Computed values

We ran MACE-MPA-0 (machine-learned potential) on tetragonal CoCu3In4 [P4/mmm] (remark: doubtful: it relaxed to a cell whose proportions differ from the given one's by over 8%) and found that its volume is 17.0 Å³ per atom. We ran PET-MAD-S 1.6 (machine-learned potential) on rhombohedral TiSn3S7Se [R3m] (+2% axial strain in the [0001] direction) and found that its energy relative to the unstrained cell is 2.432 meV/atom and its uniaxial stress, positive in tension is 1.692 GPa.